Simulation summary

Within PBE+D3(BJ), a sheet of InGaS2 (two layers, turned 180°, S over Ga) is found to have an interlayer binding energy E_b of the two sheets of 0.285 J/m^2. RbKCl2 [P4/mmm] (m/n superlattice, m = 1, n = 1) was studied in DFT-LDA, where its calculated energy gap equals 5.1 eV. Within GGA-PBE, a sheet of ZrSSe (two layers, turned 180°, S over Se) is found to have a calculated direct gap E_g,dir of 1.132 eV. Mn2CuCoSnGe [P-6m2] (m/n superlattice, m = 1, n = 1) was studied in PET-OMat-S (machine-learned potential), where its volume equals 14 Å³ per atom. A sheet of WSSe (two layers, parallel, S over W) was studied in PBE+D3(BJ) (remark: doubtful), where its EA equals 3.3 eV. A sheet of CoTe2 (two layers, parallel, Te over Te) was studied in PW91, where its density of states within about 0.2 eV of the Fermi energy equals 0.627 states/eV per atom. Within AM05, AgLi2Sb [Fm-3m] (remark: doubtful: the cell's symmetry or starting geometry may have kept it from a lower structure) is found to have a density of states within about 0.4 eV of the Fermi energy of 0.244 states/eV per atom. HfTiNbN3 [P3m1] was studied in PET-OMAD-S (machine-learned potential), where its Hill shear modulus equals 143.8 GPa, its polycrystalline Young's modulus (Hill) equals 367.6 GPa, its C11 equals 448.5 GPa, its C12 equals 149.7 GPa, its C13 equals 222.3 GPa and its C33 equals 405.2 GPa. Within SCAN, Ni2Pd2SiGe3 [Pm] (m/n superlattice, m = 1, n = 1) (remark: doubtful: it includes the strain energy of another functional's geometry) is found to have a formation energy of -0.5 eV atom⁻¹. Within MACE-MPA-0 (machine-learned potential), Mn6ZnHgCN [P4mm] (1 + 1 superlattice) is found to have a Hill shear modulus of 76.03 GPa, a polycrystalline Young's modulus (Hill) of 191.8 GPa, an ω_max(Γ) of the simulation cell of 594.1 cm-1, a Poisson's ratio (Voigt–Reuss–Hill average) of 0.261, a longitudinal sound velocity v_l (polycrystalline) of 5.256 km s⁻¹ and an aggregate shear-wave velocity V_S of 2.988 km s⁻¹. Within r²SCAN, Cr3Si-type Mo3Al is found to have a density of states within about 0.4 eV of the Fermi energy of 0.408 states/eV per atom. Hf2Co4SiGe [P4/mmm] (m/n superlattice, m = 1, n = 1) was studied in MACE-MPA-0 (machine-learned potential), where its formation energy equals -0.4 eV atom⁻¹. Within r²SCAN, Sn2Pb2SSe3 [Pm] (m/n superlattice, m = 4, n = 4) (remark: doubtful: it includes the strain energy of another functional's geometry) is found to have a formation energy of -0.5 eV atom⁻¹. CoNiB2 [Amm2] was studied in DFT-LDA, where its ρ_calc equals 7.669 g/cm^3, its avg. NN distance r_NN equals 1.918 Å, its unit-cell parameter a equals 2.957 Å, its unit-cell parameter b equals 2.849 Å, its unit-cell parameter c equals 7.159 Å and its mean bond length at the Co site for 7-fold coordination equals 2.098 Å. Within PET-OMAD-S (machine-learned potential), Hf5Ti5Nb2 [Pc] (m/n superlattice, m = 2, n = 2) is found to have a formation energy of 0.1 eV atom⁻¹. theta-TaN [P-6m2] was studied in BLYP, where its density of states within about 0.4 eV of the Fermi energy equals 0.060 states/eV per atom. A free-standing 2D crystal of WSeTe (bilayer, parallel stacking, Se above a hollow site) was studied in HSE03 (remark: doubtful), where its ionization potential equals 4.2 eV. WMoCo6 [P-6m2] was studied in RPBE, where its volume equals 12 Å³ per atom. Within PBE+D3(BJ), Al2B2N2AsP [P-6m2] (m/n superlattice, m = 2, n = 2) is found to have a volume of 14 Å³ per atom. BeFeNiSi [F-43m] was studied in rSCAN, where its density of states within about 0.4 eV of the Fermi energy equals 0.410 states/eV per atom. Within HSE03, AgAuYTlO4 [P3m1] (1 + 1 superlattice) is found to have a calculated energy gap of 0.0 eV. Within HSE, a sheet of SnS2 (two layers, parallel, S over Sn) is found to have an EA of 5.2 eV. A free-standing 2D crystal of InSe (bilayer, parallel stacking, Se above a hollow site) was studied in optB86b-vdW, where its EA equals 4.8 eV. Ge2SiCAs4O2 [P1] (m/n superlattice, m = 2, n = 2) was studied in MACE-MPA-0 (machine-learned potential), where its volume equals 20 Å³ per atom. Within PBEsol+D4, a free-standing 2D crystal of InGaTe2 (bilayer, parallel stacking, Te over Ga) (remark: doubtful) is found to have an ionization potential of 4.8 eV. Within r²SCAN+D3(BJ), a free-standing 2D crystal of BiSbSe2Te (bilayer, parallel stacking, Se over Bi) (remark: doubtful) is found to have an EA of 4.7 eV. Within PBE+D3(BJ), a sheet of In2SeS (two layers, turned 180°, Se over S) (remark: doubtful) is found to have an ionization potential of 6.2 eV. CuAgIn5Sn [P4mm] (m/n superlattice, m = 1, n = 1) was studied in r²SCAN, where its formation energy equals 0.1 eV atom⁻¹. Within LDA (VWN), Fe2MnCoPd2Ni2 [Pmmm] (m/n superlattice, m = 1, n = 1) is found to have a density of states within about 0.4 eV of the Fermi energy of 1.102 states/eV per atom, a spin polarization P close to the Fermi level of -15.27 % and a maximum local spin moment of 2.829 Bohr magnetons. La4Sb2F4BrCl [Pmm2] (m/n superlattice, m = 2, n = 2) was studied in GGA-PBE, where its formation energy equals -2.6 eV atom⁻¹. Within GGA-PBEsol, MnFeW2Si4 [Pmm2] (m/n superlattice, m = 1, n = 1) is found to have a volume of 13 Å³ per atom. CsKSn2P2 [P3m1] (m/n superlattice, m = 1, n = 1) was studied in WC, where its calculated energy gap equals 0.6 eV.